Calculated properties

GaP (gallium phosphide) [F-43m], substitutional O on the P site at the P core of a Lomer dislocation, Burgers vector 1/2⟨110⟩, line along ⟨110⟩, glide plane (001), core structure: 5/7 ring, one defect per 15.4 Å of line by r2SCAN (remark: the crystal between the cell's cores is strongly sheared) -> distance from O to its nearest atom (at the core, charge -1) 1.93 Å, Löwdin charge of O (at the core, charge -1) -0.68 e, distance of its best site from the core's centre (charge -1) 2.3 Å, excess Voronoi volume of its best site in the clean core (charge -1) 0.9 %